Simulation summary

formula	space group	system	functional	magnetization M [μ_B/atom]
tetragonal Ni5Fe3	P4/mmm	pressurized to 9 GPa	DFT (PBEsol)	1.28